Calculated properties

| crystal | space group | method | theoretical energy band gap [eV] |
|---|---|---|---|
| ScLaSe3 | P21/m, No. 11 | r²SCAN | 1.21 |